Computed values

r2SCAN+rVV10 run on methylated amorphous SiO2 (a model of SiOCH), with 2.8 Si-CH3 and 1.4 OH per nm², Hf(NO3)4 adsorbed, 1.45 nm² cell (remark: not checked against measurements; one patch of a glass that a learned potential made; the slab may have a lower form) finished: molecular adsorption energy, E(surface + molecule) − E(surface) − E(molecule) = -1.11 eV